Br-terminated Ge(111) with one Br per top-layer Ge atom, etch step (*Ge)3GeBr + NH3(g) → (*Ge)3Ge(NH2) + HBr(g) (NH3 replacing Br), 1.25 nm² surface cell | transition-state theory on rev-vdW-DF2//r2SCAN+rVV10 (remark: r2SCAN+rVV10 missed its lab check on barriers; a higher saddle may lie on the way; other bonds change too) | log10 of the rate per vacant site in s⁻¹ for barrier crossing from the gas phase, 1 Torr and 25 °C: -14.0 | log10 of the rate per vacant site in s⁻¹ for barrier crossing from the gas phase, 1 Torr and 250 °C: -7.4 | log10 of the rate per vacant site in s⁻¹ for barrier crossing from the gas phase, 1 Torr and 600 °C: -3.9 | log10 of the surface reaction rate constant in s⁻¹ at 25 °C, from the adsorbed state: -7.1
α-quartz SiO2(10-10) with 7.6 vicinal silanols per nm², etch step (*O)3Si(OH) + H2O(g) → (*O)2Si(OH)2 + *OH (H2O breaking the Si-O back bond, with a neighbouring group of the surface as the proton's relay), 1.31 nm² cell | transition-state theory on RPBE//r2SCAN+rVV10 (remark: r2SCAN+rVV10 missed its lab check on barriers) | base-10 logarithm of the reaction rate in s⁻¹ per unoccupied site, starting from the gaseous reactant at 1 Torr and 25 °C: -43.9 | base-10 logarithm of the reaction rate in s⁻¹ per unoccupied site, starting from the gaseous reactant at 1 Torr and 250 °C: -24.6 | base-10 logarithm of the reaction rate in s⁻¹ per unoccupied site, starting from the gaseous reactant at 1 Torr and 600 °C: -14.3 | log10 k (k in s⁻¹, reaction from the adsorbed state, 25 °C): -36.5 | log10 k (k in s⁻¹, reaction from the adsorbed state, 250 °C): -15.9
Si(110), with one H on each top Si atom, etch step (*Si)(*SiH)2Si• + SF6(g) → (*Si)(*SiH)2SiF + SF5(g) (the dangling bond taking F from SF6), 1.25 nm² cell | transition-state theory on HSE06-D3(BJ)//r2SCAN+rVV10 with a ωB97M-V cluster correction (remark: r2SCAN+rVV10 missed its lab check on barriers; semilocal DFT tends to lower or remove radicals' barriers) | base-10 logarithm of the reaction rate in s⁻¹ per unoccupied site, starting from the gaseous reactant at 1 Torr and 25 °C: -5.0 | base-10 logarithm of the reaction rate in s⁻¹ per unoccupied site, starting from the gaseous reactant at 1 Torr and 250 °C: -1.2 | base-10 logarithm of the reaction rate in s⁻¹ per unoccupied site, starting from the gaseous reactant at 1 Torr and 600 °C: 1.0 | log10 k (k in s⁻¹, reaction from the adsorbed state, 25 °C): 3.1 | log10 k (k in s⁻¹, reaction from the adsorbed state, 250 °C): 7.6